Within DFT-r2SCAN, ZrTi5C3 (space group C2/m) is found to have a K0 of 185 GPa. Cr7(PO4)6 (space group P-1) was studied in r2SCAN+U, where its net magnetic moment μ equals 0.00 μ_B/atom. Within HSE06 with spin-orbit coupling where it matters, at 300 K, chalcopyrite ZnGeP2 is found to have a m*_DOS,h (HSE06) of 0.49 m_0. Within the study of doping limits (r2SCAN, against HSE06's band edges), LaP5 (space group P21/m) is found to have an n-type dopability limit below the conduction-band minimum (CBM) of -0.67 eV, an EF − EV at the p-type doping limit of -0.76 eV and a lesser of the p-type doping limit above EV and the n-type doping limit below EC of -0.76 eV. BiInO2 (space group P6_3/mmc, hexagonal) was studied in r2SCAN+rVV10, where its crystallographic density Dx equals 8.88 g/cm³, its E_hull (compound itself excluded from the hull) equals 58 meV per atom, its cohesive energy (E_coh) equals 4.11 eV/atom and its DOS at the Fermi level equals 0.13 per eV per atom. Within DFT-r2SCAN, the Sc2Ni12P7(10-10) surface (space group P-6, hexagonal) (non-spin-polarized) is found to have a surface energy σ of 1.44 J/m^2. Within the Wannier-Mott model (on r2SCAN's masses and permittivity), Hf2N2S (space group P-3m1, trigonal) (remark: by the Wannier-Mott model) is found to have a calculated Eb of the optical-gap exciton of 0.07 eV. Within DFT-HSE06, Cu2SiSe3 (space group Cc, monoclinic) is found to have a calculated band gap of 1.40 eV. Within DFT-r2SCAN, the HfRuB2(101) surface (space group Pnma, orthorhombic) is found to have a surface energy σ of 2.79 J/m^2. Within DFT-r2SCAN, the Ta3AlC2 MAX phase(0001) surface (slab: large) is found to have a fluorine adsorption energy calculated with the r²SCAN functional of -2.416 eV. KBePO4 (space group Pna2_1, orthorhombic) was studied in DFT-r2SCAN, where its net magnetic moment μ equals 0.00 μ_B/atom. the SrCaPb(100) surface (space group Pnma, orthorhombic) was studied in r2SCAN+rVV10 (remark: about 0.8 eV more on a face of like energy), where its electron affinity χ from a semilocal functional equals 1.83 eV and its semilocal IP equals 2.35 eV. KPbVO4 (space group Pnma, orthorhombic) was studied in DFT-r2SCAN, where its electronic dielectric permittivity εel (r2SCAN meta-GGA) equals 4.08. Pd4H (space group Pm-3m, cubic) was studied in DFT-r2SCAN, where its crystallographic density Dx equals 11.34 g/cm³, its E_hull (compound itself excluded from the hull) equals 28 meV per atom, its cohesive energy (E_coh) equals 3.77 eV/atom and its DOS at the Fermi level equals 1.23 per eV per atom. K2Y4Cu4Se9 (space group C2/m, monoclinic) was studied in DFT-r2SCAN, where its crystallographic density Dx equals 5.11 g/cm³, its E_hull (compound itself excluded from the hull) equals 6 meV per atom and its cohesive energy (E_coh) equals 4.48 eV/atom. BaGaF5 (space group P212121) was studied in DFT-r2SCAN, where its K0 equals 47 GPa. Within r2SCAN+rVV10, the Hf6Co7Al16(210) surface (space group Fm-3m, cubic) is found to have a surface energy σ of 2.42 J/m^2. Within r2SCAN+U, NiZrO3 (space group R-3) is found to have a G of 71 GPa and an E-modulus of 187 GPa. Cu2PdGa (space group F-43m, cubic) was studied in r2SCAN+rVV10, where its formation enthalpy equals -0.27 eV/atom. NbGe32Si31 (space group P-43m, cubic) was studied in r2SCANh (remark: the magnetic order is undecided), where its net magnetic moment μ equals 0.02 μ_B/atom. CuCd2InSe4 (space group I-42m, tetragonal) was studied in DFT-HSE06, where its volume equals 26.9 A^3/atom. the Ag2HgSiTe3Se(010) surface (space group Cm, monoclinic) was studied in DFT-r2SCAN (remark: on (010), C next to Ag, H to Ag and Te), where its r2SCAN CH4* dissociation barrier equals 2.09 eV, its r2SCAN E_act for surface dissociation of CH4 (gas-phase initial state) equals 1.97 eV and its r2SCAN transition-state energy for CH4 dissociation equals 1.97 eV. Within DFT-HSE06, Li2CaTiO4 (space group I-42m, tetragonal) is found to have a calculated smallest direct gap of 6.25 eV. Al2GeS (space group Pna2_1, orthorhombic) was studied in DFT-HSE06, where its calculated smallest direct gap equals 2.22 eV, its calculated SOC-corrected band gap equals 2.17 eV, its crystallographic density Dx equals 3.00 g/cm³ and its E_hull (compound itself excluded from the hull) equals 50 meV per atom.